DFT results

LAK on r2SCAN geometries run on amorphous In-Ga-Zn oxide (In:Ga:Zn = 5:1:6), Zn atom (neighbours O at 1.88, 1.94 and 1.96 Å; nearest metal Zn at 2.86 Å; 1.74 Å from the defect) at an O vacancy with one H 4.0 Å away (charge 0; as H on metal; the missing O was bonded to 4 Zn; the metals nearest to the vacant site are Zn at 1.7 Å, Zn at 1.9 Å, Zn at 2.0 Å, In at 2.5 Å and Zn at 3.2 Å) (remark: not checked against measurements; a learned potential made the glass; it may ionize in a larger cell; the isotropic part lacks core polarization; this form is never the stable one in HSE06) finished: A_iso(⁶⁷Zn) = 121 MHz, principal ⁶⁷Zn hyperfine coupling constant of smallest magnitude = 111 MHz, intermediate-magnitude principal value of the ⁶⁷Zn hyperfine tensor = 114 MHz, largest-magnitude principal value of the ⁶⁷Zn hyperfine tensor = 137 MHz
r2SCAN meta-GGA run on amorphous Ga-Zn mixed oxide with a molar Ga-to-Zn ratio of 1:2, Zn atom (neighbours O at 1.93 and 1.97 Å; H at 1.64 Å; nearest metal Zn at 2.78 Å; 1.58 Å from the defect) at an O vacancy holding one H (charge 0; as H on metal; the missing O was bonded to 4 Zn; nearest metals Zn at 1.5 Å, Zn at 1.6 Å, Zn at 1.8 Å, Zn at 2.4 Å and Zn at 3.5 Å) (remark: not checked against measurements; a learned potential made the glass; the isotropic part lacks core polarization; this form is never the stable one in HSE06) finished: A_iso(⁶⁷Zn) = -26.4 MHz, principal ⁶⁷Zn hyperfine coupling constant of smallest magnitude = -12.7 MHz, intermediate-magnitude principal value of the ⁶⁷Zn hyperfine tensor = -30.8 MHz, largest-magnitude principal value of the ⁶⁷Zn hyperfine tensor = -35.7 MHz
LAK on r2SCAN geometries run on amorphous Ga-Zn oxide (Ga:Zn = 1:1), Zn atom (neighbours O at 1.90, 1.98 and 2.03 Å; H at 1.67 Å; nearest metal Ga at 2.98 Å; 1.67 Å from the defect) at an O vacancy holding one H (charge 0; as H on metal; the missing O was bonded to 1 Ga and 3 Zn; nearest metals Zn at 1.8 Å, Zn at 1.9 Å, Ga at 1.9 Å, Ga at 2.9 Å and Zn at 3.0 Å) (remark: not checked against measurements; a learned potential made the glass; it may ionize in a larger cell; the isotropic part lacks core polarization; this form is never the stable one in HSE06) finished: A_iso(⁶⁷Zn) = 9.5 MHz, principal ⁶⁷Zn hyperfine coupling constant of smallest magnitude = 5.7 MHz, intermediate-magnitude principal value of the ⁶⁷Zn hyperfine tensor = 7.7 MHz, largest-magnitude principal value of the ⁶⁷Zn hyperfine tensor = 15.0 MHz
HSE06 on r2SCAN geometries run on amorphous Ga-Zn mixed oxide with a molar Ga-to-Zn ratio of 1:5, Zn atom (neighbours O at 1.95 and 2.00 Å; H at 1.64 Å; nearest metal Ga at 3.08 Å; 1.64 Å from the defect) at an O vacancy holding one H (charge 0; as H on metal; the missing O was bonded to 4 Zn; nearest metals Zn at 1.9 Å, Zn at 2.0 Å, Zn at 2.1 Å, Zn at 2.4 Å and Zn at 3.6 Å) (remark: not checked against measurements; a learned potential made the glass; the isotropic part lacks core polarization; this form is never the stable one in HSE06) finished: A_iso(⁶⁷Zn) = -12.5 MHz, principal ⁶⁷Zn hyperfine coupling constant of smallest magnitude = -9.0 MHz, intermediate-magnitude principal value of the ⁶⁷Zn hyperfine tensor = -13.5 MHz, largest-magnitude principal value of the ⁶⁷Zn hyperfine tensor = -14.9 MHz
r2SCAN meta-GGA run on amorphous InGaZnO4 with a low mass density of 5.24 g cm⁻³, Zn atom (neighbours O at 1.94, 1.95, 1.96 and 2.07 Å; nearest metal Ga at 2.63 Å; 4.95 Å from the defect) at an O vacancy holding one H (charge 0; as H on metal; the missing O was bonded to 2 In and 1 Ga; nearest metals Ga at 2.0 Å, In at 2.3 Å, In at 2.9 Å, Ga at 3.0 Å and In at 3.5 Å) (remark: not checked against measurements; a learned potential made the glass; it may ionize in a larger cell; the isotropic part lacks core polarization; this form is never the stable one in HSE06) finished: A_iso(⁶⁷Zn) = 25.8 MHz, principal ⁶⁷Zn hyperfine coupling constant of smallest magnitude = 22.4 MHz, intermediate-magnitude principal value of the ⁶⁷Zn hyperfine tensor = 25.0 MHz, largest-magnitude principal value of the ⁶⁷Zn hyperfine tensor = 29.9 MHz
HSE06 on r2SCAN geometries run on amorphous Ga-Zn mixed oxide with a molar Ga-to-Zn ratio of 5:1, Zn atom (neighbours O at 1.90, 1.96, 1.98 and 2.06 Å; nearest metal Zn at 3.00 Å; 2.45 Å from the defect) at an O vacancy with two H 3.8 and 4.0 Å away (charge +1; as unbonded H and H on metal; the missing O was bonded to 3 Ga; the metals nearest to the vacant site are Ga at 1.7 Å, Ga at 2.1 Å, Ga at 2.5 Å, Ga at 3.0 Å and Ga at 3.4 Å) (remark: a learned potential made the glass; the isotropic part lacks core polarization; this form is never the stable one in HSE06) finished: A_iso(⁶⁷Zn) = -14.3 MHz, principal ⁶⁷Zn hyperfine coupling constant of smallest magnitude = -13.2 MHz, intermediate-magnitude principal value of the ⁶⁷Zn hyperfine tensor = -14.6 MHz, largest-magnitude principal value of the ⁶⁷Zn hyperfine tensor = -15.2 MHz
HSE06 on r2SCAN geometries run on a-In–Ga–Zn–O with cation ratio In:Ga:Zn = 2:3:1, Zn atom (neighbours O at 1.94, 1.96 and 2.02 Å; H at 1.69 Å; nearest metal Ga at 3.08 Å; 1.69 Å from the defect) at an O vacancy holding one H (charge 0; as H on metal; the missing O was bonded to 1 In, 1 Ga and 1 Zn; nearest metals Ga at 1.9 Å, Zn at 2.0 Å, In at 2.1 Å, In at 3.2 Å and In at 3.2 Å) (remark: not checked against measurements; a learned potential made the glass; it may ionize in a larger cell; the isotropic part lacks core polarization; this form is never the stable one in HSE06) finished: A_iso(⁶⁷Zn) = 45.6 MHz, principal ⁶⁷Zn hyperfine coupling constant of smallest magnitude = 43.5 MHz, intermediate-magnitude principal value of the ⁶⁷Zn hyperfine tensor = 44.1 MHz, largest-magnitude principal value of the ⁶⁷Zn hyperfine tensor = 49.3 MHz
LAK on r2SCAN geometries run on amorphous In-Zn mixed oxide with a molar In-to-Zn ratio of 1:3, Zn atom (neighbours O at 1.93 and 1.93 Å; H at 1.66 Å; nearest metal Zn at 2.58 Å; 1.64 Å from the defect) at an O vacancy holding one H (charge 0; as H on metal; the missing O was bonded to 1 In and 3 Zn; nearest metals Zn at 1.6 Å, In at 2.1 Å, Zn at 2.1 Å, Zn at 2.1 Å and Zn at 3.1 Å) (remark: not checked against measurements; a learned potential made the glass; it may ionize in a larger cell; the isotropic part lacks core polarization; this form is never the stable one in HSE06) finished: A_iso(⁶⁷Zn) = 110 MHz, principal ⁶⁷Zn hyperfine coupling constant of smallest magnitude = 99.0 MHz, intermediate-magnitude principal value of the ⁶⁷Zn hyperfine tensor = 102 MHz, largest-magnitude principal value of the ⁶⁷Zn hyperfine tensor = 128 MHz
LAK on r2SCAN geometries run on amorphous In-Ga-Zn oxide (In:Ga:Zn = 3:2:1), Zn atom (neighbours O at 1.92, 2.00, 2.01 and 2.05 Å; nearest metal Ga at 2.99 Å; 2.05 Å from the defect) at an O vacancy with one H 3.4 Å away (charge 0; as H on metal; the missing O was bonded to 1 Ga and 3 Zn; the metals nearest to the vacant site are Zn at 1.7 Å, Ga at 1.8 Å, Zn at 2.0 Å, In at 3.2 Å and Ga at 3.5 Å) (remark: not checked against measurements; a learned potential made the glass; the isotropic part lacks core polarization; this form is never the stable one in HSE06) finished: A_iso(⁶⁷Zn) = -10.4 MHz, principal ⁶⁷Zn hyperfine coupling constant of smallest magnitude = -9.5 MHz, intermediate-magnitude principal value of the ⁶⁷Zn hyperfine tensor = -9.8 MHz, largest-magnitude principal value of the ⁶⁷Zn hyperfine tensor = -11.8 MHz